Calculated properties

At the HSE06 level, BrCa2Sb in R-3m (keeping the Sr2SbBr lattice) shows a calculated E_gap of 1.75 eV.